First-principles data

Compound	Space group	Case	Theory	Result
As4W5	I4/m	-	AM05	DOS near EF (about ±0.2 eV) 0.400 states/eV per atom
Cu3Pd5	P4/mmm	under +2.25% shear between [100] and [001]	r2SCAN	DOS near EF (about ±0.2 eV) 0.947 states/eV per atom; strain energy 1.978 meV per atom; shear stress 2.041 GPa